compound, case, method, remark, electric quadrupole coupling constant C_Q of the O-17 nucleus [MHz]
amorphous In-Ga-Zn oxide (In:Ga:Zn = 2:2:1), "O atom (bonded to 2 In and 1 Zn; 3.65 Å from the defect) at interstitial H (charge -1; as a hydroxyl; nearest metals Zn at 2.5 Å, In at 2.7 Å, In at 2.8 Å, Ga at 2.9 Å and Zn at 2.9 Å)", HSE06 on r2SCAN geometries, "such values missed their lab check; a learned potential made the glass; it may ionize in a larger cell; metals trap two of the electrons, and in HSE06 such forms are almost never as stable as charge +1; includes a lasting rearrangement of the glass", 4.90